DFT results

- InGaZnO4 with an amorphous structure, O atom (bonded to 1 In, 1 Ga and 2 Zn; 2.64 Å from the defect) at an O vacancy (charge +2; the missing O was bonded to 1 In and 2 Ga; nearest metals In at 2.1 Å, Ga at 2.6 Å, Ga at 2.7 Å, Ga at 2.8 Å and Zn at 3.0 Å): DFT (r2SCAN) (remark: such values missed their lab check; a learned potential made the glass; includes a lasting rearrangement of the glass) C_Q (e²qQ/h) of ¹⁷O 2.27 MHz, electric field gradient asymmetry parameter 0.54